Computed values

We ran DD-PBE0 on HSE06 geometries on Se on O's site in beta-Ga2O3 in C2/m (charge +1, spin 1/2, on the O site with 3 Ga at a mean 1.91 Å, about C1 symmetry, nucleus: Se with 3 Ga at 2.32 to 2.51 Å and 1 O at 2.56 Å, part of the defect and with the most spin) (remark: this charge is never the stable one) and found that its net spin within the atom's Voronoi cell is 0.563 electrons.
When Si on Ge's site next to interstitial F in diamond-cubic Ge in Fd-3m (at the measured lattice, charge +1, C1 symmetry, local vibrational mode: the 2nd highest of 4, an asymmetric Ge-Si-Ge stretch) is calculated with HSE06, the harmonic vibrational frequency (64-site supercell, single k-point) is 422 cm^-1.
We ran PBEsol on HSE06 geometries on the point defect Co_Si in sinoite (Si2N2O) (charge -2, spin 3/2, about C1 symmetry, nucleus: N with 2 Si at 1.64 to 1.65 Å and 1 Co at 1.95 Å, 1.95 Å from the atom with the most spin) and found that its isotropic hyperfine parameter A_iso of ¹⁴N is 4.27 MHz, its ¹⁴N dipolar HFCC A_dip (A∥ = A_iso + 2A_dip) is 1.04 MHz, its CQ(¹⁴N) is 0.82 MHz and its net spin within the atom's Voronoi cell is 0.088 electrons.
When the reaction Mo(N(CH3)2)4(g) + 2 CH3CH2I(g) → Mo(s) + HN(CH3)2(g) + 2 CH2CHI(g) + 2 C2H6(g) + 2 CH2NH(g) + NH3(g) is calculated with ωB97M-V with measured sublimation enthalpies (remark: this method missed its lab check), the ΔHr at 298 K is 0.82 eV.
When La diffusion in bulk Rh is calculated with PBEsol (remark: the same calculation in r2SCAN missed its lab check), the migration energy of the La–vacancy pair on Rh sites is 2.16 eV.
When Ce on Mg's site in MgAl2O4 spinel in Fd-3m is calculated with r²SCAN with HSE06 band edges (remark: such peaks were too low in GaN; not checked against measurements), the luminescence band maximum for radiative capture of an electron by the defect with charge +2 is 3.23 eV.
We ran LAK on r²SCAN geometries on AlSb (F-43m) with S on 6.25% of the Sb sites (1.1×10²¹ cm⁻³) (periodic array of neutral dopants, at the undoped r2SCAN+rVV10 lattice, no spin-orbit coupling) (remark: not checked against measurements; its carriers are neither clearly free nor bound; the conduction band edge is ill-defined) and found that its doping-induced shift of the lowest majority-spin CBM sublevel is -0.210 eV, its spectral weight carried by the lowest component of the split majority-spin conduction band edge is 48 %, its majority-spin energy shift due to doping of the second-lowest-lying level of the split conduction band bottom is 0.055 eV and its spectral weight of the second-lowest component of the split conduction band edge, spin majority is 45 %.
When the H_i-Al_Y complex in cubic Y2O3 in No. 206 (charge 0, spin 1/2, on the Y site with 6 O at a mean 2.28 Å, about C1 symmetry, nucleus: O with 4 Y at 2.23 to 2.31 Å and 1 H at 2.49 Å, 2.49 Å from the atom with the most spin) is calculated with PBEsol on HSE06 geometries (remark: this charge is never the stable one), the a_iso(¹⁷O) is -8.38 MHz, the uniaxial hyperfine constant b of the oxygen-17 nucleus (A∥ = a + 2b) is -6.50 MHz, the eQV_zz/h at the ¹⁷O nucleus is -0.57 MHz and the net spin within the atom's Voronoi cell is 0.040 electrons.
When the product complex of the gas-phase ligand exchange SiH2(CH2CH3)(N(CH3)2) + Zn(C2H5)2 → SiH(CH2CH3)2(N(CH3)2) + ZnH(C2H5) (multiplicity = 1) is calculated with PW6B95-D3(BJ)//ωB97X-D3(BJ) (remark: not checked against measurements), the ΔH(298 K) relative to separated reactants is -64.9 kJ/mol.
We ran HSE06 on r²SCAN geometries on an In atom (bonded to 5 O; 2.69 Å from the defect) (the lower in coupling of 2 such) at interstitial H (charge +1; as a hydroxyl; nearest metals Zn at 2.4 Å, Zn at 2.5 Å, In at 2.6 Å, In at 2.7 Å and In at 2.7 Å) in non-crystalline In-Zn oxide of metal composition In:Zn = 1:3 (remark: such values missed their lab check, which had only other elements; a learned potential made the glass; the sign means little, as η is near 1) and found that its quadrupole coupling constant C_Q of ¹¹⁵In is -193 MHz.
We ran HSE06 on r²SCAN geometries on an In atom (with a share of the trapped electrons; neighbours O at 2.08, 2.15, 2.27 and 2.33 Å; nearest metal In at 2.83 Å; 1.94 Å from the defect) at an O vacancy (charge 0; the missing O was bonded to 2 In and 1 Ga; nearest metals In at 1.7 Å, In at 1.9 Å, Ga at 2.0 Å, In at 3.6 Å and In at 3.8 Å) in non-crystalline In-Ga oxide of metal composition In:Ga = 2:1 (remark: such values missed their lab check, which had only other elements; a learned potential made the glass) and found that its quadrupole coupling constant C_Q of ¹¹⁵In is -280 MHz and its ηQ is 0.55.
When the point defect Pd_Al in wurtzite AlN in No. 186 (charge +1, spin 1, about C3v symmetry, nucleus: Al with 4 N at 1.87 to 1.91 Å, 3.02 Å from the atom with the most spin, mean of 3 alike) is calculated with r²SCAN on HSE06 geometries, the ²⁷Al quadrupolar coupling constant is 4.58 MHz and the net spin within the atom's Voronoi cell is 0.001 electrons.